Simulation summary

formula; symmetry; theory; net magnetization [Bohr magnetons per atom]
K₂Cd₇; P3̄m1; DFT (r2SCAN); 0.00
Pd₅AgP; P4/mmm; DFT (r2SCAN); 0.00
Na2PdS2; Cmc21; r2SCAN+rVV10; 0.00
InSnTe; P3m1; DFT (PBEsol); 0.00
LiGeON; Pca2₁; r2SCAN+rVV10; 0.00
PtCu₂Au₇AlO₂; R3m; r2SCAN+rVV10; 0.00
ZnIn2Te4; I-42m; r2SCAN+rVV10; 0.00
L12 HfPt₃; -; DFT (r2SCAN); 0.00
MgNbC2O5; C2/m; r2SCAN+rVV10; 0.00
YPt₅P; P4/mmm; DFT (PBEsol); 0.00
AgYTe₂; P4̄2₁m; DFT (r2SCAN); 0.00
RaHf₄S₈; R3m; DFT (r2SCAN); 0.00